DFT results

crystal, space group, system, theory, remark, result
Rb₄SnO₄, P-1, uniaxial [100] strain of +2%, WC, -, "energy relative to the unstrained cell 1.054 meV/atom; uniaxial stress, positive in tension 0.754 GPa"
Zn₇S₆Se, Imm2, "(001) biaxial strain, ε = -0.5%", Stillinger-Weber (force field), -, "energy relative to the unstrained cell 0.346 meV/atom; mean in-plane stress, positive in tension -0.547 GPa"
BiSbSe2Te, R3m, "+1.5% biaxial strain in the (0001) plane, other dimensions held", revPBE+D3, -, "energy relative to the unstrained cell 3.928 meV/atom; mean in-plane stress, positive in tension 1.473 GPa"
In2GaAlO6, R3, "+1.5% biaxial strain in the (11-20) plane, other dimensions held", MACE-MPA-0 (machine-learned potential), -, "energy relative to the unstrained cell 6.024 meV/atom; mean in-plane stress, positive in tension 5.558 GPa"
HfZr3O8, Amm2, "-4.5% uniaxial strain along [001], other dimensions held", PET-MAD-S 1.6 (machine-learned potential), -, "energy relative to the unstrained cell 24.15 meV/atom; uniaxial stress, positive in tension -16.45 GPa"
LiAgSe, P4/nmm, "(001) biaxial strain, ε = -2%", GGA-PBEsol, -, "energy relative to the unstrained cell 4.756 meV/atom; mean in-plane stress, positive in tension -2.244 GPa"
Ge3SiO8, C2/m, -2.4% uniaxial strain along [001], rigid-ion Morse (force field), -, "energy relative to the unstrained cell 5.840 meV/atom; uniaxial stress, positive in tension -8.537 GPa"
CrHf₄NbN₆, P-3m1, uniaxial [0001] strain of +2.4%, PET-OMat-S (machine-learned potential), -, "energy relative to the unstrained cell 4.322 meV/atom; uniaxial stress, positive in tension 5.172 GPa"
CaTiCl5, C2/c, -0.75% uniaxial strain along [001], PET-OMat-S (machine-learned potential), -, "energy relative to the unstrained cell 0.240 meV/atom; uniaxial stress, positive in tension -0.401 GPa"
Pt₃Pd₅Ge₈, Pm, "(100) biaxial strain, ε = -0.5%", MACE-MPA-0 (machine-learned potential), -, "energy relative to the unstrained cell 0.397 meV/atom; mean in-plane stress, positive in tension -0.766 GPa"
CdI2-type HfSe₂, -, +2.25% shear deformation between [11-20] and [0001], optB88-vdW, -, energy relative to the unstrained cell 0.398 meV/atom; shear stress 0.223 GPa
Se, P3₁21, "(0001) biaxial strain, ε = -2%", PET-MAD-S 1.6+D3(BJ) (machine-learned potential), doubtful: it relaxed to a cell whose proportions differ from the given one's by over 8%, "energy relative to the unstrained cell 1.248 meV/atom; mean in-plane stress, positive in tension -0.380 GPa"
LiCd₅O₃F₅, R3m, "(0001) biaxial strain, ε = +0.5%", SevenNet-l3i5+D3(BJ) (machine-learned potential), -, "energy relative to the unstrained cell 0.254 meV/atom; mean in-plane stress, positive in tension 0.530 GPa"
beta-cristobalite SiO2, I-42d, -0.5% biaxial strain in the (001) plane, BKS (force field), doubtful, "energy relative to the unstrained cell 0.150 meV/atom; mean in-plane stress, positive in tension -0.187 GPa"
Ti2TaHfSi4, Pmmm, +2% biaxial strain in the (001) plane, PET-MAD-S 1.6 (machine-learned potential), -, "energy relative to the unstrained cell 6.900 meV/atom; mean in-plane stress, positive in tension 3.420 GPa"
Ag₂CuIn, P3m1, "(0001) biaxial strain, ε = -1.5%", GGA-PBEsol, -, "energy relative to the unstrained cell 3.238 meV/atom; mean in-plane stress, positive in tension -2.063 GPa"
GeSi₂N₄, Pm, "(001) biaxial strain, ε = +1.5%", MACE-MPA-0 (machine-learned potential), -, "energy relative to the unstrained cell 6.068 meV/atom; mean in-plane stress, positive in tension 5.622 GPa"
WMoSSe₃, Cm, +1.8% shear deformation between [010] and [100], PET-OMat-S+D3(BJ) (machine-learned potential), -, energy relative to the unstrained cell 0.389 meV/atom; shear stress 0.354 GPa
Bi₈Te₉, R-3m, "(0001) biaxial strain, ε = +1%", rVV10, -, "energy relative to the unstrained cell 1.316 meV/atom; mean in-plane stress, positive in tension 0.575 GPa"
HfZrO4, P21/m, +1.2% biaxial strain in the (010) plane, PET-OMat-S (machine-learned potential), -, "energy relative to the unstrained cell 2.537 meV/atom; mean in-plane stress, positive in tension 2.870 GPa"
TaO₂F, P4/mmm, uniaxial [110] strain of -1.5%, GGA-PBEsol, -, "energy relative to the unstrained cell 2.362 meV/atom; uniaxial stress, positive in tension -3.118 GPa"
SnSi₃, P3m1, "+1.6% (0001) biaxial strain, out-of-plane dimension fixed", r2SCAN meta-GGA, -, "energy relative to the unstrained cell 7.073 meV/atom; mean in-plane stress, positive in tension 2.899 GPa"
NiGe₂, Cmce, "(001) biaxial strain, ε = -2%", r2SCAN meta-GGA, doubtful, energy relative to the unstrained cell 9.405 meV/atom
Ge₃Si₃N₈, R-3m, uniaxial [0001] strain of -2.4%, GGA-PBEsol, -, "energy relative to the unstrained cell 10.54 meV/atom; uniaxial stress, positive in tension -15.37 GPa"